DFT results

* cubic Li3Hg4 [I-43d, no. 220]: r2SCAN+rVV10 formation energy -0.3 eV atom⁻¹